Computed values

r²SCAN predicts that CaMgSe2 (R-3m) has a phonon free energy F_ph(50 K) of 29 meV atom⁻¹, a phonon free energy F_ph(100 K) of 25 meV atom⁻¹, a phonon free energy F_ph(200 K) of 6 meV atom⁻¹, a phonon free energy F_ph(298 K) of -24 meV atom⁻¹, a phonon free energy F_ph(600 K) of -159 meV atom⁻¹ and a phonon free energy F_ph(1000 K) of -399 meV atom⁻¹.
r²SCAN+rVV10 predicts that C9H14AgN5S3 (P6_3/m, No. 176) has a phonon free energy F_ph(50 K) of 208 meV atom⁻¹, a phonon free energy F_ph(100 K) of 206 meV atom⁻¹, a phonon free energy F_ph(200 K) of 198 meV atom⁻¹, a phonon free energy F_ph(298 K) of 187 meV atom⁻¹, a phonon free energy F_ph(600 K) of 132 meV atom⁻¹ and a phonon free energy F_ph(1000 K) of 22 meV atom⁻¹.
r²SCAN predicts that NbO4Sc (I4_1/a, No. 88) has a phonon free energy F_ph(50 K) of 70 meV atom⁻¹, a phonon free energy F_ph(100 K) of 69 meV atom⁻¹, a phonon free energy F_ph(200 K) of 60 meV atom⁻¹, a phonon free energy F_ph(298 K) of 45 meV atom⁻¹, a phonon free energy F_ph(600 K) of -38 meV atom⁻¹ and a phonon free energy F_ph(1000 K) of -202 meV atom⁻¹.
r²SCAN predicts that LaAuSn (F-43m) has a phonon free energy F_ph(50 K) of 17 meV atom⁻¹, a phonon free energy F_ph(100 K) of 9 meV atom⁻¹, a phonon free energy F_ph(200 K) of -21 meV atom⁻¹, a phonon free energy F_ph(298 K) of -63 meV atom⁻¹, a phonon free energy F_ph(600 K) of -236 meV atom⁻¹ and a phonon free energy F_ph(1000 K) of -526 meV atom⁻¹.
r²SCAN gives B4Ca2Rh5 (Fmmm, No. 69) a phonon free energy F_ph(50 K) of 53 meV atom⁻¹, a phonon free energy F_ph(100 K) of 51 meV atom⁻¹, a phonon free energy F_ph(200 K) of 40 meV atom⁻¹, a phonon free energy F_ph(298 K) of 19 meV atom⁻¹, a phonon free energy F_ph(600 K) of -82 meV atom⁻¹ and a phonon free energy F_ph(1000 K) of -272 meV atom⁻¹.
r²SCAN gives B4La2O9 (P-1, No. 2) a phonon free energy F_ph(50 K) of 105 meV atom⁻¹, a phonon free energy F_ph(100 K) of 104 meV atom⁻¹, a phonon free energy F_ph(200 K) of 98 meV atom⁻¹, a phonon free energy F_ph(298 K) of 87 meV atom⁻¹, a phonon free energy F_ph(600 K) of 25 meV atom⁻¹ and a phonon free energy F_ph(1000 K) of -106 meV atom⁻¹.
r²SCAN+rVV10 gives CaP4Sr2 (Fdd2, No. 43) a phonon free energy F_ph(50 K) of 36 meV atom⁻¹, a phonon free energy F_ph(100 K) of 33 meV atom⁻¹, a phonon free energy F_ph(200 K) of 16 meV atom⁻¹, a phonon free energy F_ph(298 K) of -11 meV atom⁻¹, a phonon free energy F_ph(600 K) of -136 meV atom⁻¹ and a phonon free energy F_ph(1000 K) of -360 meV atom⁻¹.
r²SCAN+rVV10 predicts that NaAcPo2 (R-3m) has a phonon free energy F_ph(50 K) of 13 meV atom⁻¹, a phonon free energy F_ph(100 K) of 3 meV atom⁻¹, a phonon free energy F_ph(200 K) of -33 meV atom⁻¹, a phonon free energy F_ph(298 K) of -80 meV atom⁻¹, a phonon free energy F_ph(600 K) of -271 meV atom⁻¹ and a phonon free energy F_ph(1000 K) of -585 meV atom⁻¹.